Calculated properties

[HSE06-D3(BJ)//r2SCAN+rVV10 with a CCSD(T) cluster correction] SiO2(101) (α-cristobalite, 4.9 single silanols/nm²), reaction O-SiH2I* + H2O2 → O-SiHI(OH)* + H2O (oxidant's insertion; following O-H* + SiH2I2 → O-SiH2I* + HI; the grafted Si is bonded to one O of the surface), 1.63 nm² surface cell (remark: not checked against measurements; a lower path may exist; other bonds change too): overall barrier for reaction and desorption, taken as the largest uphill energy difference from any earlier to any later state = 1.68 eV